formula & symmetry & case & method & remark & result \\
\hline
cubic Ti6PdSn & Pm-3 & - & r²SCAN+SOC & - & density of states within about 0.2 eV of the Fermi level 1.042 states/eV per atom \\
HfZrCu2 & P4mm & - & HSE06 & - & bulk modulus 121 GPa \\
orthorhombic Na2BrCl & Cmmm & - & r2SCAN & - & highest zone-centre vibration of the computed cell 212.4 cm⁻¹ \\
tetragonal SrMgAgSn2 & I-4m2 & uniaxially strained by +1.5% along [001] & r2SCAN & - & volume 26.7 Å³/atom \\
InAlTeS2 & Cm & - & r²SCAN+D3(BJ) & doubtful & electron effective mass 0.24 m_e \\
monoclinic strontium metavanadate (SrV2O6) & C2/m & - & CHGNet 0.3.0+D3(BJ) (machine-learned potential) & - & bulk modulus 61 GPa \\
monoclinic ZnCd3SSe2Te & Cm & - & HSE06 & - & lowest optical phonon at the zone centre (negative if imaginary) 35.41 cm⁻¹ \\
triclinic BaAg2SiS3Se & P1 & - & r2SCAN & - & hole mass (harmonic mean over directions) 0.440 m_e \\
Cs2K2OIBr & I4mm & on the lattice of Cs2Rb2OIBr & r2SCAN & - & lowest optical phonon at the zone centre (negative if imaginary) 30.58 cm⁻¹; mean electronic relative permittivity 2.668; long-wavelength refractive index (mean over directions) 1.633 \\
SrPdSn3 & Fmm2 & - & optB86b-vdW & - & density of states within about 0.4 eV of the Fermi level 0.350 states/eV per atom \\
cubic Ti3PtN & Pm-3m & keeping the Cr3PtN lattice & r²SCAN+SOC & - & density of states within about 0.2 eV of the Fermi level 0.559 states/eV per atom \\
rhombohedral La3Se2SF3 & R32 & keeping the Y3Se2SF3 lattice & r2SCAN & - & computed smallest direct gap 1.467 eV \\